[r²SCAN] Be12CON6 (R-3, No. 148): enthalpy of formation = -0.98 eV atom⁻¹
[r2SCAN+rVV10] RbHgF3 (Pnma): enthalpy of formation = -2.21 eV atom⁻¹
[r2SCAN+rVV10] BeZnAsI (Pna21): enthalpy of formation = -0.33 eV atom⁻¹
[r²SCAN] Ni8VZr7As8 (Pm, No. 6), nonmagnetic calculation: enthalpy of formation = -0.88 eV atom⁻¹
[r²SCAN] Ti8ScB18 (P6/mmm, No. 191): enthalpy of formation = -1.09 eV atom⁻¹
[r²SCAN] Ga7GeTcSi7O28 (P1, No. 1): enthalpy of formation = -2.41 eV atom⁻¹
[r2SCAN+rVV10] Al2BeSiO6 (C2, No. 5): enthalpy of formation = -3.17 eV atom⁻¹
[r2SCAN+rVV10] GaHg3F6 (R-3m, No. 166): enthalpy of formation = -1.88 eV atom⁻¹
[r²SCAN] Nb7TiMgGe4C6 (Pm, No. 6): enthalpy of formation = -0.53 eV atom⁻¹
[r²SCAN] NiAsTe (P213, No. 198): enthalpy of formation = -0.20 eV atom⁻¹
[r²SCAN] PtY2Si6 (Cmce, No. 64): enthalpy of formation = -0.70 eV atom⁻¹
[r2SCAN+U+rVV10] Co4Te2O9 (P-3, No. 147): enthalpy of formation = -1.25 eV atom⁻¹
[r²SCAN] TiPbO3 (R-3, No. 148): enthalpy of formation = -2.52 eV atom⁻¹ [lab value: TiPbO3 (distorted CaTiO3 type, P4mm): formation enthalpy = -286.5 kcal/mol (298 K)]
[r²SCAN] BeSiN2 (I-42d): enthalpy of formation = -1.37 eV atom⁻¹
[r²SCAN] Sr23SiO24 (Pm, No. 6): enthalpy of formation = -2.90 eV atom⁻¹
[r²SCAN] Nb2CaO4 (Pbcm, No. 57): enthalpy of formation = -2.91 eV atom⁻¹